osmium diselenide (OsSe₂) in #58 was studied in PBE, where its shear modulus (VRH average) equals 92.07 GPa, its modulus of elasticity (Hill average) equals 226.6 GPa, its Poisson's ratio from the Hill-averaged bulk and shear moduli equals 0.230, its longitudinal acoustic velocity (polycrystalline average) equals 5.102 km s⁻¹ and its S-wave velocity of the polycrystalline material equals 3.020 km s⁻¹.

Sc₂Ti₂S₇ in #12 was studied in MACE-MPA-0 (machine-learned potential), where its shear modulus (VRH average) equals 18.55 GPa, its modulus of elasticity (Hill average) equals 48.84 GPa, its Poisson's ratio from the Hill-averaged bulk and shear moduli equals 0.316, its longitudinal acoustic velocity (polycrystalline average) equals 5.179 km s⁻¹, its S-wave velocity of the polycrystalline material equals 2.684 km s⁻¹ and its elastic Debye temperature θD equals 309.9 K.